First-principles data

Compound	Symmetry	Functional	Remark	Formation energy [eV per atom]	measured
Ga2NP	P3m1	DFT (LDA)	doubtful: it includes the strain energy of another functional's geometry	-0.36	-
Mg2CdZn5O8	Cm	MACE-MPA-0 (machine-learned potential)	-	-1.81	-
forsterite (Mg2SiO4)	Pnma	DFT-PBEsol	-	-2.93	formation enthalpy = -2174.4 kJ/mol, or -3.2194 eV/atom (forsterite, 298 K, assessed for consistency with phase equilibria)
ordered Hg0.5Zn0.5S	P3m1	DFT-PBE	doubtful	-0.46	-
C14 Laves phase BaMg2	-	DFT (LDA)	-	-0.11	formation enthalpy = -6.4 kJ/mol (Laves phase)
Gd2NiP2	P63/mmc	PBE+U	-	-1.33	-
Ba4ZrSnO8	C2/m	WC	-	-3.02	-
cubic Ca3PCl3	-	DFT-PBEsol	-	-2.08	-
HfMoZrTiO8	P2	DFT (LDA)	doubtful: it includes the strain energy of another functional's geometry	-3.20	-
AgBGe	P6_3/mmc	DFT-PBEsol	-	0.54	-
RuNiAl2	P4/mmm	PW91	-	-0.71	-
Cs4PCl	P-6m2	PET-MAD-S 1.6 (machine-learned potential)	-	-0.90	-
ordered PbS0.5Te0.5	R-3m	DFT-PBE	-	-0.46	-
SnGe2N4	Imma	DFT-PBE	-	0.20	-
HfNbCN	P3m1	PET-OMAD-S (machine-learned potential)	-	-0.85	-
ordered AlP0.5As0.5	Pm	DFT-PBE	-	-0.55	-